Simulation summary

Calculations on GaVO4 (gallium vanadate) (space group Cmmm) (in the AlVO4 lattice) with AM05 yield a directional harmonic mean hole mass ⟨1/mh*⟩⁻¹ of 1.688 m_e. With PBEsol+D3(BJ), we obtain for alpha-lithium aluminum oxide (space group R-3m) (under biaxial strain of +1.5% in the (0001) plane, other dimensions fixed) a directional harmonic mean hole mass ⟨1/mh*⟩⁻¹ of 1.720 m_e, an energy relative to the unstrained structure of 5.366 meV per atom and an avg. in-plane stress (+ = tension) of 7.317 GPa. With GGA-PBEsol, we obtain for Na2MnF6 (space group Fm-3m) (remark: doubtful) a directional harmonic mean hole mass ⟨1/mh*⟩⁻¹ of 4.509 m_e. Calculations on HfSnS4 (space group I212121) with r²SCAN yield a directional harmonic mean hole mass ⟨1/mh*⟩⁻¹ of 1.127 m_e and an energy relative to the ordered I-4m2 structure of -9.792 meV per atom. Calculations on Y5InN6 (space group C2/m) with LDA yield a directional harmonic mean hole mass ⟨1/mh*⟩⁻¹ of 0.497 m_e. With GGA-PBEsol, we obtain for SnHf3Se8 (space group P-4) a directional harmonic mean hole mass ⟨1/mh*⟩⁻¹ of 1.364 m_e. Calculations on LaBi2O4Cl (space group P4/mmm) (+1.5% shear deformation between [110] and [001]) with GGA-PBEsol yield a directional harmonic mean hole mass ⟨1/mh*⟩⁻¹ of 0.993 m_e, an energy relative to the unstrained structure of 0.115 meV per atom and a stress in shear of 0.186 GPa. Calculations on Pb2SnS4 (space group Ama2) with GGA-PBE yield a directional harmonic mean hole mass ⟨1/mh*⟩⁻¹ of 0.953 m_e. With GGA-PBEsol, we obtain for YSc2AlN4 (space group I-4m2) a directional harmonic mean hole mass ⟨1/mh*⟩⁻¹ of 0.317 m_e. With GGA-PBEsol, we obtain for PbSrHfZrO6 (space group F-43m) (remark: doubtful) a directional harmonic mean hole mass ⟨1/mh*⟩⁻¹ of 1.474 m_e. Calculations on Al3P2As (space group Pmm2) (+2.4% shear strain between [001] and [100]) with r²SCAN yield a directional harmonic mean hole mass ⟨1/mh*⟩⁻¹ of 0.342 m_e. Calculations on Sc4InBP6 (space group P3m1) with GGA-PBEsol yield a directional harmonic mean hole mass ⟨1/mh*⟩⁻¹ of 0.468 m_e. With r²SCAN, we obtain for Ca4CCl4 (space group I4/mmm) (remark: doubtful) a directional harmonic mean hole mass ⟨1/mh*⟩⁻¹ of 0.520 m_e. Calculations on a 2D sheet of CuF2 (copper(II) fluoride) (under an in-plane biaxial strain of +1.2%) with r²SCAN yield a directional harmonic mean hole mass ⟨1/mh*⟩⁻¹ of 3.199 m_e, a maximum site-projected spin moment of 0.755 μ_B, an energy relative to the unstrained structure of 0.791 meV per atom and an average in-plane stress σ2D (+ tensile, − compressive) of 0.641 N/m. With GGA-PBEsol, we obtain for Na2TaNbO6 (space group Fm-3m) (remark: doubtful) a directional harmonic mean hole mass ⟨1/mh*⟩⁻¹ of 1.602 m_e. Calculations on In2Al3As5 (space group R3m) with PBE+SOC yield a directional harmonic mean hole mass ⟨1/mh*⟩⁻¹ of 0.147 m_e. With LDA, we obtain for Sn2S3Se (space group P3m1) a directional harmonic mean hole mass ⟨1/mh*⟩⁻¹ of 0.540 m_e. Calculations on LiCuO (space group Cmme) with GGA-PBE yield a directional harmonic mean hole mass ⟨1/mh*⟩⁻¹ of 0.855 m_e, a G_Hill of 9.97 GPa, a Hill-averaged Young's modulus of 28.45 GPa, a polycrystalline Poisson's ratio ν (Hill average) of 0.426, a longitudinal sound velocity vl (polycrystalline) of 4.552 km s⁻¹ and an isotropic aggregate VS of 1.629 km s⁻¹. Calculations on TiSiO4 (titanium orthosilicate) (space group C2221) with PW91 (remark: doubtful) yield a directional harmonic mean hole mass ⟨1/mh*⟩⁻¹ of 1.770 m_e. Calculations on Sn2GeSiO8 (space group Pmmm) (-0.8% [100] uniaxial strain) with vdW-DF-C09 yield a directional harmonic mean hole mass ⟨1/mh*⟩⁻¹ of 1.618 m_e. With GGA-PBE, we obtain for LiZnP (lithium zinc phosphide) (space group F-43m) (+2.25% [110] uniaxial strain) a directional harmonic mean hole mass ⟨1/mh*⟩⁻¹ of 0.221 m_e, an energy relative to the unstrained structure of 2.814 meV per atom and an axial stress under uniaxial loading (tensile positive) of 2.618 GPa. With LAK, we obtain for Pb2ZrHfO6 (space group Pmm2) (remark: doubtful) a directional harmonic mean hole mass ⟨1/mh*⟩⁻¹ of 0.649 m_e. Calculations on Rb2AgYCl6 (space group Fm-3m) with r²SCAN yield a directional harmonic mean hole mass ⟨1/mh*⟩⁻¹ of 0.948 m_e. With GGA-PBEsol, we obtain for pyrochlore lutetium titanate (space group Fd-3m) (pressurized to 2 GPa) (remark: doubtful) a directional harmonic mean hole mass ⟨1/mh*⟩⁻¹ of 1.149 m_e.